Computed values

Calculations on P on Si's site in HfSiO4 in I41/amd (charge +1, D2d symmetry) with PBEsol at r2SCAN's lattice yield a mean distance from P to 4 O neighbours (for the defect's P) of 1.550 Å.
With RPBE//r2SCAN+rVV10, we obtain for the reaction Ti(HCOO)3* + HCOOH(g) → Ti(HCOO)4* + H* (on O) at a top Ti atom (originally bonded to 5 O) on uncovered (110) surface of TiO2 in the rutile structure (surface unit cell of 1.15 nm²) (remark: not checked against measurements; a state may be metastable; sensitive to the slab's thickness) a reaction energy of the ligand's uptake of -0.09 eV.